Crystal & Space group & Functional & Shear modulus [GPa] & Young's modulus [GPa] \\
\hline
LuPtP & P-6m2 & DFT (r2SCAN) & 48 & 130 \\
Li2Cu4S3 & C2/m & DFT (r2SCAN) & 26 & 67 \\
monoclinic Hf$_{3}$Sc$_{2}$N$_{5}$ & C2/m & DFT (r2SCAN) & 188 & 452 \\
La3BiO6 & Ibca & DFT (r2SCAN) & 35 & 95 \\
Hf5Sn2N3 & R-3m & DFT (r2SCAN) & 101 & 255 \\
tetragonal Co$_{2}$TaB$_{2}$ & I4/mmm & DFT (r2SCAN) & 202 & 500 \\
cubic In$_{32}$P$_{31}$O & P$\bar{4}$3m & r²SCAN+rVV10 & 32 & 84 \\
rhombohedral Mo$_{2}$Ta$_{2}$C$_{3}$ & R$\bar{3}$m & DFT (r2SCAN) & 146 & 376 \\
tetragonal NbLaNaKO$_{5}$ & P4/nmm & DFT (r2SCAN) & 38 & 98 \\
orthorhombic Ti$_{5}$CaO$_{11}$ & Pnma & DFT (r2SCAN) & 74 & 194 \\
cubic Zr$_{3}$ScN$_{4}$ & Pm$\bar{3}$m & DFT (r2SCAN) & 172 & 420 \\
orthorhombic Nb$_{3}$LaO$_{9}$ & Cmcm & DFT (r2SCAN) & 42 & 113 \\